Computed values

| Formula | Case | Method | Remark | Length of the shortest carbon–hydrogen bond [Å] | Largest bond length d(C–H) [Å] | Height relative to the topmost heavy atom of the surface before adsorption [Å] |
|---|---|---|---|---|---|---|
| fluorinated m-HfO2(-111) at a coverage of 18.3 F atoms nm⁻² | C atom (bonded to 3 H and C; C-C 1.52 Å) of intact adsorbed Hf(NEtMe)4, adsorbed at a surface density of 0.76 × 10¹⁴ per cm² | r²SCAN+rVV10 | the surface is metastable, as it has a lower form; a bond of the surface opens | 1.09 | 1.10 | 2.4 |